Calculated properties

Formula	Symmetry	Case	Functional	Remark	Result
As2Se3	C2/m	interstitial Mn	r²SCAN+rVV10 with HSE06 band edges	a lower state may be missing; a further charge may be stable; this method missed its lab check	highest stable charge 2 e; lowest stable charge -1 e
bromellite (BeO)	-	point defect Re_{Be}	HSE	a charge may not be stable; a further charge may be stable; the carriers may be the host's own	highest stable charge 4 e
ordered Hf0.5Zr0.5O2	Cmmm	point defect Pd_{Zr}	r²SCAN with HSE06 band edges	a further charge may be stable	highest stable charge 0.00 e; lowest stable charge -4 e
zinc-blende ZnS	F-43m	Pt on Zn's site	r²SCAN with HSE06 band edges	-	highest stable charge 1 e; lowest stable charge -2 e
ordered In0.25Al0.75P	P-43m	point defect O_{P}, an ordered alloy	HSE	this method missed its lab check	highest stable charge 1 e; lowest stable charge -1 e
hafnon (HfSiO4)	-	point defect Mn_{i}	HSE	a lower state may be missing; this method missed its lab check	highest stable charge 4 e; lowest stable charge -3 e
ordered Mg0.5Zn0.5Se	P-4m2	point defect Nb_{Mg}, an ordered alloy	HSE	a charge may not be stable	highest stable charge 3 e
ordered Mg0.25Zn0.75Se	P-43m	point defect Gd_{Mg}, an ordered alloy	r²SCAN with HSE06 band edges	this method missed its lab check	highest stable charge 1 e; lowest stable charge 0.00 e
ordered GeSe0.75S0.25	P-1	point defect N_{Se}, an ordered alloy, on the 2i site with 3 Ge neighbours at a mean 2.56 Å	DD-RSH-CAM	a lower state may be missing; a further charge may be stable; this method missed its lab check	highest stable charge 0.00 e; lowest stable charge -1 e
zinc-blende InSb	F-43m	Ca on In's site	HSE	a charge may not be stable; this method missed its lab check	highest stable charge 0.00 e; lowest stable charge -1 e
InAl3As4	P-43m	La on Al's site, an ordered alloy	r²SCAN with HSE06 band edges	-	highest stable charge 1 e; lowest stable charge 0.00 e
Aurivillius-phase SrBi2Ta2O9	Cmc21	Ir on Bi's site	HSE	the carriers may be the host's own; a charge may not be stable; a further charge may be stable	highest stable charge 6 e
alpha-MoO3	-	point defect Se_{O}, on the 4c site with 1 Mo neighbours at a mean 1.67 Å	r²SCAN+rVV10 with HSE06 band edges	a lower state may be missing; a further charge may be stable	highest stable charge 6 e; lowest stable charge 0.00 e
paraguanajuatite (Bi2Se3)	-	point defect Sn_{Bi}	r²SCAN+rVV10 with HSE06 band edges	a further charge may be stable; this method missed its lab check	highest stable charge 1 e; lowest stable charge -1 e
ordered Mg0.125Zn0.875Se	F-43m	point defect Ti_{i}, an ordered alloy	r²SCAN with HSE06 band edges	a lower state may be missing; a charge may not be stable; a further charge may be stable	highest stable charge 4 e
CuAu-ordered Ga0.5Al0.5As	P-4m2	point defect Pd_{Al}, an ordered alloy	DD-RSH-CAM	-	highest stable charge 1 e; lowest stable charge -2 e